Computed values

According to r²SCAN+rVV10, the reaction Ru(EtCp)2 → C14H17Ru* + H* (by C-H scission; Ru(EtCp)2 = bis(ethylcyclopentadienyl)ruthenium) at a full inhibitor layer of aniline (bound by aniline → C6H6N* + ½ H2; 3.9 per nm²), less one molecule per cell, on bare Cu(100) surface (1.01 nm² surface unit cell) (remark: the inhibitors move aside, over an unknown barrier) has a qB(reacting Cu, TS) from Bader charge analysis of 0.19 e, a qB(reacting C, TS) from Bader charge analysis of -0.18 e and a qB(reacting H, TS) from Bader charge analysis of -0.10 e.